Simulation summary

Calculations on a Zn atom (bonded to 4 O at 1.91 to 2.04 Å) (the lower in coupling of 2 such) in a-InZnO (In:Zn = 1:5) (melt-quench model no. 3, without defects) with r2SCAN with semicore states (remark: such values missed their lab check; a learned potential made the glass) yield a nuclear quadrupole coupling constant C_Q of ⁶⁷Zn of 22.2 MHz.